DFT results

formula & symmetry & case & functional & remark & result \\
\hline
α-cristobalite SiO$_2$(101) with a single-silanol density of 4.9 nm⁻² & - & band of the antisymmetric deformation of CH3 bonded to Si (4 modes per cell) at the reacting site after the step O-H* + SiMe3(OEt) → O-SiMe2(OEt)* + CH4, cell area 1.6 nm² & DFT-PBEsol & such values missed their lab check in r2SCAN+rVV10; the product may have lower forms & mean harmonic wavenumber weighted by IR intensity 1381 cm-1 \\
HfO2 & Pca21 & Si on Hf's site next to Zr on Hf's site, charge -1, spin 1/2, about C1 symmetry, nucleus: Zr with 7 O at 2.06 to 2.26 Å, part of the defect, 3.26 Å from the atom with the most spin & DD-PBE0 on HSE06 geometries & the electron may be partly the host's own; the isotropic part lacks core polarization & ⁹¹Zr dipolar hyperfine term T (A∥ = a$_{iso}$ + 2T) 0.14 MHz \\